Computed values

α-quartz SiO2 (P3_221), Sn–Cu defect pair (Sn_Si–Cu_i), charge +2, spin 1/2, about C1 symmetry, nucleus: O with 1 Si at 1.67 Å, 1 Cu at 1.87 Å and 1 Sn at 2.00 Å, 1.87 Å from the atom with the most spin / HSE06 / ¹⁷O principal hyperfine coupling constant (smallest in magnitude): -21.3 MHz / intermediate-magnitude principal value of the ¹⁷O hyperfine tensor: -21.6 MHz / ¹⁷O HFC principal value A_ii (greatest in magnitude): -55.9 MHz / core-polarisation term of the isotropic ¹⁷O HFCC: 8.24 MHz
monoclinic ZrO2 (P2_1/c), F–Ga defect pair (F_O–Ga_Zr), charge +1, spin 1/2, on the O site with 3 Zr at a mean 2.09 Å, about C1 symmetry, nucleus: O with 3 Zr at 2.03 to 2.18 Å, 2.91 Å from the atom with the most spin / HSE06 (remark: a lower, rearranged state exists) / ¹⁷O principal hyperfine coupling constant (smallest in magnitude): 0.03 MHz / intermediate-magnitude principal value of the ¹⁷O hyperfine tensor: 0.31 MHz / ¹⁷O HFC principal value A_ii (greatest in magnitude): -13.4 MHz / core-polarisation term of the isotropic ¹⁷O HFCC: 3.68 MHz
rutile TiO2 (P42/mnm), interstitial H next to interstitial H, charge 0, spin 1, about C1 symmetry, nucleus: O with 3 Ti at 1.87 to 2.03 Å, 7.12 Å from the atom with the most spin / HSE06 / ¹⁷O principal hyperfine coupling constant (smallest in magnitude): 0.25 MHz / intermediate-magnitude principal value of the ¹⁷O hyperfine tensor: 3.95 MHz / ¹⁷O HFC principal value A_ii (greatest in magnitude): 4.92 MHz / core-polarisation term of the isotropic ¹⁷O HFCC: -0.59 MHz
monoclinic HfO2 (P2_1/c), In–Nb defect pair (In_Hf–Nb_Hf), charge -1, spin 1/2, about C1 symmetry, nucleus: O with 1 Nb at 1.94 Å, 1 Hf at 2.10 Å and 1 In at 2.13 Å, 1.94 Å from the atom with the most spin / HSE06 / ¹⁷O principal hyperfine coupling constant (smallest in magnitude): -4.12 MHz / intermediate-magnitude principal value of the ¹⁷O hyperfine tensor: 6.46 MHz / ¹⁷O HFC principal value A_ii (greatest in magnitude): 11.4 MHz / core-polarisation term of the isotropic ¹⁷O HFCC: 0.06 MHz